DD-r²SCAN gives Ga on Sn's site in rutile SnO2 (P42/mnm) (net spin 2 μB at charge +1 and 1 μB at charge 0, in a metastable form at charge 0) (remark: from an extrapolated curve; such barriers missed their lab check, and real ones can be far lower) a classical capture barrier from the configuration-coordinate curves (electron capture at charge +1) of 0.40 eV, a Marcus capture barrier (electron capture at charge +1) of 0.43 eV, a classical capture barrier from the configuration-coordinate curves (hole capture at charge 0) of 0.01 eV and a Marcus capture barrier (hole capture at charge 0) of 0.02 eV.

HSE06 gives Pt at a substitutional site next to Se at a substitutional site in Si (total magnetization (μB): 0 for q = +2, 1 for q = +1) (remark: from an extrapolated curve; such barriers missed their lab check, and real ones can be far lower) a classical capture barrier from the configuration-coordinate curves (electron capture at charge +2) of 1.05 eV.

DD-r²SCAN gives Y substituting for Ti in rutile (TiO2) (total magnetization (μB): 1 for q = 0, 0 for q = -1) (remark: depends on the cell's size; such barriers missed their lab check, and real ones can be far lower) a classical capture barrier from the configuration-coordinate curves (electron capture at charge 0) of 0.65 eV.

HSE06 gives Cu on In's site in zinc-blende InP (F-43m) (net spin 1 μB at charge -1 and 0 μB at charge -2) (remark: such barriers missed their lab check, and real ones can be far lower) a classical capture barrier from the configuration-coordinate curves (electron capture at charge -1) of 0.55 eV, a Marcus capture barrier (electron capture at charge -1) of 0.61 eV and a Marcus capture barrier (hole capture at charge -2) of 0.59 eV.

HSE06 predicts that N substituting for O next to an O vacancy in alpha-Al2O3 (spin magnetic moments of 1 and 0 μB in charge states +2 and +1, respectively, metastable in charge state +2) (remark: such barriers missed their lab check, and real ones can be far lower) has a classical capture barrier from the configuration-coordinate curves (hole capture at charge +1) of 0.01 eV and a Marcus capture barrier (hole capture at charge +1) of 0.01 eV.

r2SCAN predicts that C substituting for Si next to an O vacancy in α-quartz SiO2 (P3_221, No. 154) (spin magnetic moments of 0 and 1 μB in charge states -2 and -3, respectively, metastable in charge state -2) (remark: it has rearranged away from the named sites; an unsure charge correction; one vibration describes it poorly; such barriers missed their lab check, and real ones can be far lower) has a classical capture barrier from the configuration-coordinate curves (electron capture at charge -2) of 1.29 eV.

HSE06 predicts that Ge on Al's site next to a vacancy of N in wurtzite AlN (P63mc) (net spin 1 μB at charge -1 and 0 μB at charge -2, in a metastable form at charge -2) (remark: one charge is never the lowest (negative U); such barriers missed their lab check, and real ones can be far lower) has a classical capture barrier from the configuration-coordinate curves (electron capture at charge -1) of 0.07 eV and a Marcus capture barrier (electron capture at charge -1) of 0.06 eV.

DD-r²SCAN predicts that Pb substituting for Zr in monoclinic ZrO2 (total magnetization (μB): 1 for q = -1, 0 for q = -2) (remark: one charge is never the lowest (negative U); such barriers missed their lab check, and real ones can be far lower) has a classical capture barrier from the configuration-coordinate curves (electron capture at charge -1) of 0.73 eV and a Marcus capture barrier (electron capture at charge -1) of 0.69 eV.

HSE06 predicts that C substituting for O next to Sn substituting for Hf in monoclinic HfO2 (4-coordinate O site, mean O–Hf bond length 2.20 Å, spin-only moments 1 μB (charge -1) and 0 μB (charge -2)) (remark: one charge is never the lowest (negative U); the host also self-traps holes; from an extrapolated curve; such barriers missed their lab check, and real ones can be far lower) has a classical capture barrier from the configuration-coordinate curves (hole capture at charge -2) of 1.15 eV.

HISS predicts that Co substituting for Si in 3C-SiC (F-43m, No. 216) (total magnetization (μB): 0 for q = +1, 1 for q = 0) (remark: from an extrapolated curve; such barriers missed their lab check, and real ones can be far lower) has a classical capture barrier from the configuration-coordinate curves (electron capture at charge +1) of 1.50 eV.

r2SCAN predicts that a B antisite on the N site in h-BN (P6_3/mmc, No. 194) (total magnetization (μB): 1 for q = +1, 0 for q = 0) (remark: one vibration describes it poorly; such barriers missed their lab check, and real ones can be far lower) has a classical capture barrier from the configuration-coordinate curves (hole capture at charge 0) of 0.14 eV.

r2SCAN predicts that Ir substituting for In in cubic In2O3 (6-coordinate In site, mean In–O bond length 2.18 Å, spin-only moments 1 μB (charge +1) and 0 μB (charge 0)) (remark: the carrier changes its orbital on the way; the host also self-traps holes; from an extrapolated curve; such barriers missed their lab check, and real ones can be far lower) has a classical capture barrier from the configuration-coordinate curves (hole capture at charge 0) of 0.36 eV.

HSE06 gives Tc substituting for Si in β-Si3N4 (total magnetization (μB): 0 for q = -1, 1 for q = -2) (remark: the carrier changes its orbital on the way; from an extrapolated curve; such barriers missed their lab check, and real ones can be far lower) a classical capture barrier from the configuration-coordinate curves (electron capture at charge -1) of 0.02 eV.

HISS gives Ni on Ge's site in rutile GeO2 (P42/mnm) (net spin 1 μB at charge -1 and 2 μB at charge -2) (remark: such barriers missed their lab check, and real ones can be far lower) a classical capture barrier from the configuration-coordinate curves (electron capture at charge -1) of 0.33 eV, a Marcus capture barrier (electron capture at charge -1) of 0.37 eV and a Marcus capture barrier (hole capture at charge -2) of 0.36 eV.

r2SCAN gives C substituting for O in hexagonal La2O3 (spin magnetic moments of 1 and 0 μB in charge states +5 and +4, respectively, metastable in charge state +4) (remark: one charge is never the lowest (negative U); an unsure charge correction; the host also self-traps holes; from an extrapolated curve; such barriers missed their lab check, and real ones can be far lower) a classical capture barrier from the configuration-coordinate curves (hole capture at charge +4) of 0.01 eV.

HSE06 gives Cu substituting for Ga in GaP (total magnetization (μB): 2 for q = 0, 1 for q = -1) (remark: the carrier changes its orbital on the way; from an extrapolated curve; such barriers missed their lab check, and real ones can be far lower) a classical capture barrier from the configuration-coordinate curves (hole capture at charge -1) of 0.14 eV.

HSE06 predicts that S substituting for N next to Sn substituting for Ga in GaN (spin magnetic moments of 0 and 1 μB in charge states +2 and +1, respectively, metastable in charge state +2) (remark: the pair isn't bound at some charges; from an extrapolated curve; such barriers missed their lab check, and real ones can be far lower) has a classical capture barrier from the configuration-coordinate curves (electron capture at charge +2) of 0.08 eV, a Marcus capture barrier (electron capture at charge +2) of 0.10 eV and a Marcus capture barrier (hole capture at charge +1) of 1.57 eV.

DD-r²SCAN gives Ga substituting for Hf next to an O vacancy in HfZrO4 (Pc, No. 7) (O position, neighbour shell 2 Hf + 1 Zr averaging 2.11 Å, spin moment 1 μB at q = 0, 0 μB at q = -1) (remark: one charge is never the lowest (negative U); one vibration describes it poorly; the host also self-traps holes; such barriers missed their lab check, and real ones can be far lower) a classical capture barrier from the configuration-coordinate curves (hole capture at charge -1) of 1.30 eV and a Marcus capture barrier (hole capture at charge -1) of 0.64 eV.